Simulation summary

formula, system, method, remark, result
a single Ru adatom on Ta(110), unreacted with the surface, DFT (PBEsol), the same calculation in r2SCAN+rVV10 missed its lab check, Eb = E_slab + E_atom − E_slab+atom 7.73 eV
adsorbate-free β-Ga2O3(010), "F atom (in C5HF6O2; bonded to C; F-C 1.33 Å; one of 3 alike) of reacted hexafluoroacetylacetone (enol) (split into C5HF6O2 (on Ga and O) and H (on O)), coverage 0.73 × 10¹⁴ cm⁻²", HSE06 ΔSCF on r²SCAN+rVV10 geometries, "its lab check passed, but had no case like this; the surface is metastable, as it has a lower form; other products may be lower", binding energy Eb of the fluorine 1s level with respect to the vacuum level of the surface without adsorbates (calibrated to one measured line) 694.31 eV
gas-phase reaction Ge(nPr)Cl3 → GeHCl3 + propene, -, r²SCAN-D4//PBE0-D3(BJ), not checked against measurements, "enthalpy of activation, ΔH‡, at T = 298 K for one step 309.1 kJ/mol"
one Ta atom on free-standing monolayer 1H-MoSe2 with a vacancy of one Mo and all its six Se neighbours, -, HSE06+rVV10 on r²SCAN+rVV10 geometries, the same calculation in r2SCAN+rVV10 missed its lab check; includes a lasting relaxation of the sheet; the empty opening is metastable, "E_bind at the most favourable binding site, free-atom reference, positive when bound 9.32 eV; energy at the penetration transition state, referenced to the free atom -8.36 eV; relative energy of the deepest site (zero: adatom on pristine sheet) -6.93 eV; transition-state energy for passing through the sheet, relative to an adatom on the pristine sheet -5.97 eV"
F_Se defect in a free-standing 2H-MoSe2 monolayer, -, HSE06 hybrid DFT, "the spin is unsure; may be a broken-symmetry spin state; such sites, shapes and spins missed their lab check", total magnetic moment (spin only) in charge state -1 2 μ_B
CCHCHCCO(a) → CCHCHC(a) + CO(a) on the rhodium (211) surface, -, optB88-vdW//rev-vdW-DF2, not checked against measurements, "surface reaction energy ΔE, each adsorbate in its own cell -0.94 eV"
(CH3)2NNH2 adsorbed on Mo(110), -, r²SCAN+rVV10//rev-vdW-DF2, the same calculation in rev-vdW-DF2 missed its lab check, "adsorbate binding energy (negative = attractive) -1.97 eV; formation energy referenced to gas-phase CH4, NH3 and H2 1.78 eV"
antiparallel bilayer ZrSe2 with AbC AcB stacking, "bottom-up stacking notation, uppercase anions", DFT-LDA, "not checked against measurements; rough, as the gap is nearly or fully closed", "interlayer distance between facing atomic planes 2.926 Å; potential step ΔV (upper minus lower vacuum) 120.9 mV; in-plane rigid-layer mode frequency 13.4 1/cm; rigid-layer LBM frequency 34.8 1/cm; ΔV (electrostatic potential averaged over atomic sites, top layer − bottom layer) 100.9 mV"
"a-InGaZnO4 (low density, 5.24 g/cc)", "O atom (bonded to 2 In and 2 Zn; 3.77 Å from the defect) at an O vacancy holding two H (charge +2; as one H on metal and a hydroxyl; the missing O was bonded to 2 In and 2 Zn; nearest metals Zn at 1.9 Å, Zn at 2.0 Å, In at 2.3 Å, In at 2.7 Å and Ga at 3.5 Å)", LAK on r²SCAN geometries, such values missed their lab check; a learned potential made the glass, C_Q (e²qQ/h) of ¹⁷O 4.03 MHz
NH2NH on Ru(0001) at an initial Cp coverage of 1.3 nm⁻², periodic surface cell of 1.59 square nanometres, r²SCAN+rVV10//rev-vdW-DF2, the same calculation in rev-vdW-DF2 missed its lab check on clean surfaces; the clean surface's cell may differ in width, shift in adsorption energy vs. the clean surface (positive if weaker) 0.25 eV
gaseous RuMe, name: methylruthenium, PBE0-D3(BJ)//ωB97X-D3(BJ), not checked against measurements; a ground state's spin is unsure, adiabatic ionization energy (AIE) 7.46 eV
Br⁻ + GeI2⁺ ion-pair channel of gas-phase GeBrI2 under electron impact, -, CCSD(T)//ωB97X-D3(BJ), not checked against measurements, 0 K thermochemical limit for the reaction 7.27 eV